SrNbO3 (space group No. 204)
functional: r2SCAN meta-GGA
E_f: -3.1 eV/atom

Li2US3 (space group No. 12)
functional: r2SCAN meta-GGA
theoretical density: 4.79 g/cm^3
energy relative to the most stable decomposition products: -25 meV/atom
cohesive energy: 4.61 eV/atom
D(EF): 0.17 per eV per atom

SrRu2P2 (space group No. 139)
functional: r2SCAN meta-GGA
minimum over directions of the r2SCAN phonon-limited resistivity ρ at 300 K: 22.21 μΩ-cm
r2SCAN electrical resistivity anisotropy ratio (max/min): 1.13
phonon-limited resistivity at 77 K from the Ziman formula (r2SCAN): 3.46 μΩ-cm
temperature coefficient of resistivity (TCR) due to electron-phonon scattering at 300 K: 0.38 % per K
Drude relaxation time at 300 K (r2SCAN): 14.7 fs
ħω_p (r²SCAN): 3.80 eV

CaMgTi2O6 (space group R3)
functional: r2SCAN meta-GGA
volume per atom: 11 Å3/atom

TiS (space group No. 194)
functional: r²SCAN+rVV10
EFG asymmetry parameter η at Ti: 0.00
⁴⁹Ti quadrupole coupling constant: 7.35 MHz

olivine-type NaHoGeO4
functional: r2SCAN meta-GGA
remark: 4f moments left out
net spin moment: 0.0 μB/atom

CsTlF4 (space group No. 38)
functional: r2SCAN meta-GGA
E_f: -2.4 eV/atom

RbZnP (space group No. 129)
functional: DD-r²SCANH with spin-orbit coupling
Eg^dir − Eg (DD-r2SCANH): 0.05 eV

WO2Cl2 (space group No. 26)
functional: an independent-particle absorption spectrum (r²SCAN+D4, shifted to HSE06's gap)
electronic contribution to the relative permittivity at the independent-particle level: 4.05
νd: 11.2
polarization anisotropy of the absorption onset: 0.37 eV
α at λ = 350 nm: 0.60 per μm
theoretical absorption onset offset E_onset − Eg: 0.30 eV

LiPHF5 (space group No. 2), gap: G0W0
functional: the Bethe-Salpeter equation (on r²SCAN's bands)
BSE-calculated electron–hole binding energy of the lowest-lying spin-singlet exciton: 3.119 eV
first bright exciton energy above S1: 0.000 meV
offset above S1 of the lowest singlet exciton that is not optically dark: 0.000 meV
total oscillator strength per unit volume of the lowest-energy bright exciton: 2.86 per nm³
first bright exciton's oscillator strength in its most strongly absorbed polarisation: 8.6 per nm³
exciton singlet–triplet splitting: 1126.8 meV

CrB-type HfAl
functional: r2SCAN meta-GGA
ρ(300 K): 25 μΩ-cm

BeAs (space group No. 129)
functional: r²SCAN+rVV10
theoretical density: 4.09 g/cm^3
cohesive energy: 3.39 eV/atom
D(EF): 0.23 per eV per atom